Q: What does PBE+U give for Ba1 Co1 Mn6 O12 (R3̄)?
A: The cell parameter a is 10.73 Å and the lattice constant c is 6.480 Å.

Q: What does PBE give for Fe1 Mn1 Ni6 (P4/mmm)?
A: The cell parameter a is 5.027 Å, the lattice constant c is 3.561 Å, the crystal density is 8.542 g/cm3, the mean nearest-neighbor separation is 2.499 Å, the distance from nickel to the closest atom in its first coordination shell is 2.487 Å and the distance from Ni to its farthest first-shell neighbor is 2.540 Å.